Calculated properties

With r²SCAN molecular dynamics, we obtain for the recoil ejection of Al from the surface of initially bare Al(100), then modified (added F: 12.6 per nm²) (kick along the outward normal to the Al atom, which has 6 Al-F and 2 Al-Al bonds to the surface and lies 1.16 Å below the highest atom, 1.27 nm² cell at 0 K, one trajectory after a recoil of 13.11 eV) a magnetic moment within the Al's atomic spheres (at 62.16 fs) of 0.00 μB, a magnetic moment within the Al's atomic spheres (at 73.31 fs) of 0.00 μB, a magnetic moment within the Al's atomic spheres (at 89.49 fs) of 0.00 μB, a magnetic moment within the Al's atomic spheres (at 108.47 fs) of 0.08 μB and a magnetic moment within the Al's atomic spheres (at 131.36 fs) of 0.08 μB.